Computed values

an antiparallel bilayer of MoSe2 on WSe2 midway between AbA BaB and AbA CbC stacking, sites lettered from the bottom, anions in capitals, strained to a common lattice, in an applied vertical field D/ε0, positive upward, atoms held fixed; rev-vdW-DF2 (remark: not checked against measurements); energy relative to AbA BaB stacking at -2 V/nm 26.04 meV per unit cell; energy relative to AbA BaB stacking at -1 V/nm 26.04 meV per unit cell; energy relative to AbA BaB stacking at -0.4 V/nm 26.03 meV per unit cell; energy relative to AbA BaB stacking at 0 V/nm 26.02 meV per unit cell; energy relative to AbA BaB stacking at 0.4 V/nm 26.01 meV per unit cell; energy relative to AbA BaB stacking at 1 V/nm 25.99 meV per unit cell